We ran DFT (PBEsol) on stannite-type HgCu2GeS4 (-1% biaxial strain parallel to (110)) (remark: without LO-TO splitting) and found that its highest Γ-point phonon frequency is 374 cm⁻¹.
We ran DFT (PBEsol) on ZnCaLi2Rb2Se4 (C222) (under +2.25% shear between [010] and [001]) (remark: without LO-TO splitting) and found that its highest Γ-point phonon frequency is 400 cm⁻¹.
We ran HSE06 hybrid DFT on RhPt5 (Cmmm) (-3% biaxial strain in the (010) plane) (remark: without LO-TO splitting) and found that its highest Γ-point phonon frequency is 219 cm⁻¹.
When BaSr2BN3 (P4/mmm) is calculated with r2SCAN meta-GGA (remark: without LO-TO splitting), the highest Γ-point phonon frequency is 1678 cm⁻¹.
When NbV3Ta2 (R-3m) is calculated with DFT (PBEsol) (remark: without LO-TO splitting), the highest Γ-point phonon frequency is 383 cm⁻¹.
When ZrV3C4 (Pmmm) is calculated with PET-OMat-S (machine-learned potential) (remark: without LO-TO splitting), the highest Γ-point phonon frequency is 741 cm⁻¹.
When RuSi2 (I4/mcm) is calculated with DFT (PBEsol) (remark: without LO-TO splitting), the highest Γ-point phonon frequency is 422 cm⁻¹.
When PdSr3Ba (I4mm) is calculated with DFT (PBEsol) (remark: without LO-TO splitting), the highest Γ-point phonon frequency is 135 cm⁻¹.